DFT results

## hydroxylated monoclinic HfO2(-111) surface (2.3 terminal OH/nm², 2.3 bridging OH/nm²), Br atom (bonded to Hf) of intact adsorbed HfBr4, adsorption density 0.76 nm⁻²
HSE06 ΔSCF on r2SCAN+rVV10 geometries results
remark: its lab check passed, but had no case like this; at best metastable, as a reacted form is lower; a bond of the surface opens
Br 3d5/2 XPS binding energy referred to the vacuum level of the surface before adsorption and calibrated to a single measured peak: 73.57 eV

## amorphous Al2O3 with a surface fluorine density of 7.2 nm⁻², Br atom (bonded to H, and to Al of the surface; donating an H bond to F) of intact adsorbed HBr, adsorption density 0.90 nm⁻²
HSE06 ΔSCF on r2SCAN+rVV10 geometries results
remark: its lab check passed, but had no case like this; one small patch, and a learned potential made the glass; the surface is metastable, as it has a lower form; a bond of the surface opens
Br 3d5/2 XPS binding energy referred to the vacuum level of the surface before adsorption and calibrated to a single measured peak: 77.11 eV

## bare Ru(0001), Br atom (bonded to Ti, and to Ru of the surface; one of 2 alike) of intact adsorbed TiBr4, coverage 0.99 per nm²
PBEsol ΔSCF on r2SCAN+rVV10 geometries results
remark: its lab check passed, but had no case like this; partly dissociated, with a bond stretched by over 18%
binding energy Eb of the bromine 3d5/2 level with respect to the Fermi energy after calibration to one experimental line: 69.12 eV

## pristine Ir(111), Br atom (in Br2Si; bonded to Si) of reacted SiBr4 (split into Br2Si (on Ir) and 2 × Br (on Ir)), adsorption density 0.98 nm⁻²
RPBE ΔSCF on r2SCAN+rVV10 geometries results
remark: its lab check passed, but had no case like this; other products may be lower
binding energy Eb of the bromine 3d5/2 level with respect to the Fermi energy after calibration to one experimental line: 69.17 eV

## α-cristobalite SiO2(101) with 4.9 single silanols per nm², Br atom (bonded to Al; accepting an H bond from O; one of 2 alike) of intact adsorbed AlBr3, coverage 0.61 per nm²
HSE06 ΔSCF on r2SCAN+rVV10 geometries results
remark: its lab check passed, but had no case like this
Br 3d5/2 XPS binding energy referred to the vacuum level of the surface before adsorption and calibrated to a single measured peak: 75.19 eV